First-principles data

Formula & Symmetry & Method & Remark & ΔEf [eV atom⁻¹] \\
\hline
MgHg3S2Se2 & R-3m & r²SCAN+rVV10 & doubtful: it includes the strain energy of another functional's geometry & -0.49 \\